1. beta-Si₃N₄ (P6₃/m), C–vacancy defect pair (CN–VN), on N bonded to 3 Si at 1.73 Å on average and N bonded to 3 Si at 1.74 Å on average, magnetization 0 μB per cell at charge +2 and 1 μB per cell at charge +1, not the lowest-energy form at charge +1: DD-r2SCAN (remark: one charge is never the lowest (negative U); such barriers missed their lab check, and real ones can be far lower) Marcus barrier for electron capture in charge state +2 1.22 eV, classical h⁺ capture barrier (CCD curve crossing, q_initial = +1) 0.02 eV, hole capture barrier from Marcus theory (initial charge state +1) 0.00 eV
2. c-Si, As–Si defect pair (As_Si–Siᵢ), total spin moment of 0 μB in the +1 charge state and 1 μB in the 0 charge state: HISS (remark: it has rearranged away from the named sites; the carrier moves to other atoms on the way, and a lower barrier may exist; one vibration describes it poorly; such barriers missed their lab check, and real ones can be far lower) Marcus barrier for electron capture in charge state +1 0.23 eV